Calculated properties

r²SCAN+rVV10 run on T-phase (P42/nmc) Hf0.5Zr0.5O2 (110) film with 6 layers of metal ions and vacuum on both sides, indexed on a 3.6 × 3.6 × 5.2 Å cell, Hf and Zr in alternate planes, 1×2 cell, bare, held to its symmetry (remark: not checked against measurements; keeps its phase only while its symmetry is held; the k-mesh can miss a band edge) finished: energy from the valence band maximum to the vacuum level (average of both surfaces) = 8.08 eV, E_vac − E_CBM averaged over both faces = 3.96 eV, theoretical Eg (counting any surface states) = 4.12 eV
r²SCAN+rVV10 run on unsupported (010) nanosheet comprising 6 cationic layers of m-ZrO2 (P21/c), with 2 adsorbed H2O per face in a 27 Å² surface unit cell (remark: not checked against measurements; sensitive to the arrangement of H; the k-mesh can miss a band edge) finished: ionisation energy I measured to the upper of the slab's two vacuum levels = 6.12 eV, ionization potential (IP) at the face with the lower vacuum level = 5.58 eV, E_vac − E_CBM at the surface with the higher vacuum level = 1.85 eV, electron affinity relative to the lower of the film's two vacuum levels = 1.31 eV, theoretical Eg (counting any surface states) = 4.27 eV
r²SCAN+rVV10 run on freestanding HfO2 membrane with (101) faces and 8 cation layers, derived from the polar oIII polymorph (Pca2_1), c-axis polarization, 36 Å² cell, 4 H2O added to each surface, 1 H⁺ relocated from the positively poled to the negatively poled surface (remark: the same calculation in HSE06 missed its lab check; some molecules are loosely bound and turn easily; sensitive to the arrangement of H; the k-mesh can miss a band edge) finished: bulk-based ionization potential (IP) of the positive polar face = 6.52 eV, ionization energy from the bulk VBM at the negative polar surface = 4.92 eV
one-shot HSE06 on r²SCAN+rVV10 orbitals and geometries run on a free-standing (101) film of 6 cation layers cut from tetragonal (P42/nmc) ZrO2, indexed on a 3.6 × 3.6 × 5.2 Å cell, bare, doped with 2 Gd for Zr and 1 O vacancy per 45 Å² cell, dopants in the middle layers (remark: not checked against measurements; the doped film is only metastable; the k-mesh can miss a band edge; 4f levels left out) finished: ionisation energy I measured to the upper of the slab's two vacuum levels = 7.88 eV, ionization potential (IP) at the face with the lower vacuum level = 7.83 eV, E_vac − E_CBM at the surface with the higher vacuum level = 2.43 eV, electron affinity relative to the lower of the film's two vacuum levels = 2.38 eV, theoretical Eg (counting any surface states) = 5.45 eV
one-shot HSE06 on r²SCAN+rVV10 orbitals and geometries run on free-standing brookite TiO2(100) slab with 6 cation layers, indexed in a 9.2 × 5.4 × 5.1 Å basis, double-sided HF adsorption, 1 per side per 28 Å² cell (remark: not checked against measurements; sensitive to the arrangement of H; the k-mesh can miss a band edge) finished: energy from the valence band maximum to the vacuum level (average of both surfaces) = 8.94 eV
r²SCAN+rVV10 run on a free-standing (101) film of 4 cation layers cut from rutile (P42/mnm) SnO2, bare (remark: not checked against measurements; the k-mesh can miss a band edge) finished: energy from the valence band maximum to the vacuum level (average of both surfaces) = 7.54 eV, E_vac − E_CBM averaged over both faces = 6.24 eV, theoretical Eg (counting any surface states) = 1.30 eV
r²SCAN+rVV10 run on a free-standing (-111) film of 6 cation layers cut from monoclinic (P21/c) HfO2, bare, doped with 2 Sc for Hf and 1 O vacancy per 44 Å² cell, dopants in the second cation layer (remark: not checked against measurements; the k-mesh can miss a band edge) finished: vacuum level on the side nearer the dopants minus the valence band edge energy = 6.87 eV, ionisation energy of the far face = 6.85 eV, electron affinity (E_vac − EC), near-dopant face = 3.32 eV, electron affinity (EA) at the face farther from the dopants = 3.29 eV, theoretical Eg (counting any surface states) = 3.56 eV
one-shot HSE06 on r²SCAN+rVV10 orbitals and geometries run on a free-standing (001) film of 6 cation layers cut from monoclinic (P21/c) HfO2, 2×1 cell, bare, doped with 1 Ti for Hf per 53 Å² cell, dopants in the outermost cation layer (remark: not checked against measurements; the k-mesh can miss a band edge) finished: vacuum level on the side nearer the dopants minus the valence band edge energy = 8.16 eV, ionisation energy of the far face = 8.14 eV, electron affinity (E_vac − EC), near-dopant face = 3.06 eV, electron affinity (EA) at the face farther from the dopants = 3.03 eV, theoretical Eg (counting any surface states) = 5.11 eV